DFT results

compound & symmetry & system & functional & remark & result & measured \\
\hline
orthorhombic Zn₃CaSe₄ & Amm2, no. 38 & (010) facet, 5.1 Å thick film & DFT (PBE) & - & mean NN distance 2.447 Å; separation of the film's two opposite outermost atomic planes 4.154 Å; shortest interatomic distance 2.378 Å & - \\
TaNb4N5 & Amm2 & Cl substituting for N (site 5 of 5), 10% Cl & DFT (PBEsol) & - & cell parameter a 2.897 Å; length of lattice vector b 2.961 Å; lattice parameter c 25.91 Å; mean distance between the dopant and its 6 nearest neighbours 2.352 Å; change in average atomic volume 4.388 % & - \\
rhombohedral Zn₄SSe₃ & R3m, no. 160 & (112̄0) facet, 9.8 Å thick film & DFT (PBEsol) & - & mean NN distance 2.356 Å; separation of the film's two opposite outermost atomic planes 8.344 Å; shortest interatomic distance 2.245 Å & - \\
epsilon-Ag3Sn & Pmmn & - & DFT (PBEsol) & - & cell parameter a 4.773 Å; length of lattice vector b 5.943 Å; lattice parameter c 5.119 Å; ρ_calc 10.12 g/cc; mean NN distance 2.919 Å; shortest interatomic distance 2.913 Å & a = 2.99, c = 4.81 Å (on the paper's own axes), density = 9.93 g/cm³ (Cu3Ti type (oP8)) \\
rocksalt barium selenide & Fm3̄m, no. 225 & (001) facet, 13.1 Å thick film & DFT (PBEsol) & - & mean NN distance 3.230 Å; separation of the film's two opposite outermost atomic planes 9.799 Å; shortest interatomic distance 3.212 Å & - \\
monoclinic Ni₃CoSiGe₃ & Pm, no. 6 & neutral Si-on-Ni antisite (next to 2 Co, 4 Ge, 2 Ni and 2 Si), 32 atoms/cell & DFT (PBEsol) & - & near-Fermi-level density of states (DOS, window half-width ≈ 0.4 eV) 0.365 states/eV per atom & - \\
hexagonal tungsten disulfide & P6₃/mmc, no. 194 & ultrathin sheet, 4-layer & DFT (PBE) & - & direction-averaged hole mass m_h (harmonic mean) 0.613 m0 & - \\
tetragonal NiPtCoRu & P4mm, no. 99 & (110) facet, 5.6 Å thick film & DFT (PBEsol) & - & work function 5.17 eV & - \\
orthorhombic SnMgGe₂O₄ & Amm2, no. 38 & - & rVV10 & - & avg. distance from Ge to its 4 NNs 2.133 Å & - \\
monoclinic SnTaSe₄ & P2/m, no. 10 & ultrathin sheet, 2-layer & PBE+D3(BJ) & - & cleaving energy 0.46 J/m^2 & - \\
monoclinic Na₅Cl₃Br₂ & C2/m, no. 12 & - & MACE-MPA-0+D3(BJ) (machine-learned potential) & - & lowest zone-center optical phonon frequency (negative if imaginary) 73.60 cm^-1 & - \\
rhombohedral yttrium monochloride & R3̄m, no. 166 & - & rev-vdW-DF2 & - & atomic volume 27.5 Å³/atom & - \\
PbCdSSe & R3m & neutral Se vacancy, 28-atom cell, from the pure elements & SevenNet-0 (machine-learned potential) & - & E_form 1.23 eV & - \\
lanthanum & - & thin film exposing the (101̄0) face, ≈10-Å-thick layer & r²SCAN+rVV10 & - & near-Fermi-level density of states (DOS, window half-width ≈ 0.2 eV) 1.748 states/eV per atom & - \\
orthorhombic ZrSrTe₆ & Amm2, no. 38 & - & PBE+D3(BJ) & - & near-Fermi-level density of states (DOS, window half-width ≈ 0.2 eV) 0.385 states/eV per atom & - \\
rock-salt ZrN & Fm-3m & - & r2SCAN meta-GGA & - & cell parameter a 4.588 Å; ρ_calc 7.237 g/cc; mean NN distance 2.294 Å; avg. distance from Zr to its 6 NNs 2.294 Å & a = 4.61 Å (rock salt), density = 7.32 g/cm³ (theoretical density) \\
Pt4S2Se3Te3 & P3m1 & As substituting for Te (site 2 of 3), 1 in 9 & PBE+D3(BJ) & - & cell parameter a 3.827 Å; lattice parameter c 19.22 Å; mean distance between the dopant and its 3 nearest neighbours 2.486 Å; change in average atomic volume -1.030 % & - \\
hexagonal CuFeY₃ & P6₃/m, no. 176 & - & DFT (PBEsol) & - & atomic volume 22.0 Å³/atom & - \\
Hg2TeSe & P-4m2 & neutral H interstitial, 32-atom cell & DFT-LDA & - & calculated gap between the highest occupied and lowest unoccupied levels 0.000 eV & - \\
monoclinic Si₅C₄Ge & Cm, no. 8 & neutral C vacancy (site 3 of 4), 30 atoms/cell & DFT (PBE) & - & mean radial displacement of the defect's first coordination shell (positive outward) -0.144 Å; maximum change in position of a host atom 0.581 Å & - \\
O1-NiO2 & P-3m1 & sheet, 2 layers & r2SCAN meta-GGA & doubtful & direction-averaged hole mass m_h (harmonic mean) 3.017 m0 & - \\
monoclinic GeSi₂C₂Sn & Cm, no. 8 & (010) facet, 3.4 Å thick film & PET-OMAD-S (machine-learned potential) & - & E_surf 1.00 J/m^2 & - \\
Rh2O3 & R-3c & (0001) surface, 4.6 Å film & r2SCAN meta-GGA & - & ionisation energy 4.97 eV & - \\
GaBi & - & (110) film, about 13 Å thick, with P for the outermost Bi & DFT (PBEsol) & - & work function 4.79 eV & - \\